Calculated properties

Formula, Symmetry, Theory, Result
FeTi2S4, Fd-3m, r2SCAN, formation enthalpy -1.3 eV/atom
LiTaMoO6, "P-421m, tetragonal", r2SCAN, calculated minimum direct band gap 2.83 eV